First-principles data

* BiMnO(AsO4) [P-1], (010) surface, ending in half a plane of O over half a plane of Bi, half a plane of Bi, half a plane of O and O, from the bulk band edges: HSE06 ionization potential 5.23 eV